monoclinic Y2Sn3Si2 (#12) by DFT-HSE06 => min. optical phonon freq. at Γ (imag. as negative) 54.06 1/cm
orthorhombic Sr4Pd8Bi3Sb (#42), -1.5% biaxial strain in the (010) plane by DFT-PBEsol => average volume per atom 23.2 Å3/atom
orthorhombic SnSi4C (#44), -1.2% biaxial strain in the (001) plane by DFT-r2SCAN => average volume per atom 18.3 Å3/atom
triclinic C4H5N3O2 (#1), at 8 GPa by EV93 (remark: doubtful) => conduction-band effective mass 2.22 mₑ
Zr3CrAl2C2 (P3m1) by DFT-PBEsol => magnetic moment per atom 0.14 μB per atom
orthorhombic IrCo3Ni (#44) by DFT-r2SCAN => transverse sound velocity vt of the polycrystalline aggregate 2.900 km/s, Debye temperature (elastic) 426.3 K
BaPd3Ge (Imma) by DFT-HSE06 => computed bandgap energy 0.00 eV
zinc-blende strontium monoxide (#216) by N12 (remark: doubtful) => Poisson's ratio (Voigt–Reuss–Hill average) 0.387, polycrystalline P-wave velocity 4.654 km/s; vs measured: SrO (cubic, Fm-3m): Poisson's ratio = 0.21 (polycrystal, 293 K); SrO (phase not stated): longitudinal speed of sound = 5.899 km/s (80 K, Hill average of single-crystal elastic constants)
VSn2Pt2Se10 (P-3m1) by r2SCAN+D3(BJ) => DOS within ~0.4 eV of EF 0.273 states/eV per atom, spin polarization near the Fermi level 58.29 %, max. atomic spin moment ms 1.712 μB
Pb3Hg2Se5 (R-3m) by MACE-MPA-0 (machine-learned potential) => average volume per atom 27.7 Å3/atom
monoclinic Lu3ScGe4 (#8), +2% biaxial strain in the (010) plane by DFT-PBEsol => average volume per atom 20.5 Å3/atom
AuCu (Pm-3m) by WC+SOC => DOS within ~0.2 eV of EF 0.312 states/eV per atom, mean magnitude of the group velocity on the Fermi surface 10.49 10⁵ m/s
hexagonal Ba3Mn2O3S4 (#173), on the lattice of Ba3V2O3S4 by DFT-HSE06 => magnetic moment per atom 0.50 μB per atom
trigonal W3Si5C8 (#156) by DFT-r2SCAN => density ρ 7.221 g/cm³, mean NN distance 1.917 Å, length of lattice vector a 3.096 Å, c 21.83 Å, ⟨d⟩ from the W site to its 4 NNs 2.054 Å
trigonal PbZnS2O8 (#147) by DFT-r2SCAN => hole effective mass (harmonic mean over directions) 2.350 mₑ
monoclinic SnHg5Se3TeS2 (#8) by DFT-r2SCAN => computed bandgap energy 0.00 eV
tetragonal FeCo8 (#139), +1.6% uniaxial strain along [100] by DFT-PBEsol => average volume per atom 10.6 Å3/atom
monoclinic MgNi2O3 (#15) by optPBE-vdW (remark: not the ground state) => DOS within ~0.4 eV of EF 0.290 states/eV per atom, spin polarization near the Fermi level -11.30 %, max. atomic spin moment ms 1.551 μB
monoclinic MnPd4Pt (#12) by CHGNet 0.3.0 (machine-learned potential) => average volume per atom 15.3 Å3/atom
trigonal NbSnPtS6 (#156) by LAK => DOS within ~0.2 eV of EF 0.260 states/eV per atom
trigonal CdGeTeO6 (#149) by DFT-PBEsol => average volume per atom 12.0 Å3/atom
monoclinic CdScAlSe2Te2 (#5) by PET-MAD-S 1.6 (machine-learned potential) => average volume per atom 31.3 Å3/atom
orthorhombic In2Al3N4Sb (#44) by PET-OMat-S (machine-learned potential) => ΔHf -0.42 eV per atom
monoclinic Mo3Si4Ge2 (#5) by PET-OMAD-S (machine-learned potential) => average volume per atom 13.7 Å3/atom
cubic UPt4Sn (#216) by optB88-vdW => ΔHf -0.55 eV per atom
orthorhombic Ca2VO4 (#55), spins alternating (010) planes by rMS-RPBEl => magnetic moment per atom 0.00 μB per atom
GeSeTe, sheet, -1% biaxial strain in its plane by DFT-PBEsol => DOS within ~0.2 eV of EF 0.652 states/eV per atom, strain energy 2.617 meV/atom, mean in-plane 2D stress (positive = tensile) -0.747 N/m
MnFe2In3 (P4/mmm) by DFT-HSE06 (remark: not the ground state) => magnetic moment per atom 1.49 μB per atom
monoclinic TaMnSe5 (#11) by HSE12s (remark: not the ground state) => magnetic moment per atom 0.54 μB per atom
MoNi4 (I4/m), -2% biaxial strain in the (110) plane by mBEEF => DOS within ~0.2 eV of EF 0.926 states/eV per atom
TaNbN (Cm), +1.5% biaxial strain in the (001) plane by DFT-r2SCAN => largest Ta–ligand distance in the first coordination shell 2.173 Å, perpendicular strain ε⊥ along the (001) normal -1.192 %
orthorhombic LaPd (#63) by DFT-HSE06 => ΔHf -0.96 eV per atom; vs measured: formation enthalpy = -150 kJ/mol (298 K, high temperature calorimetry)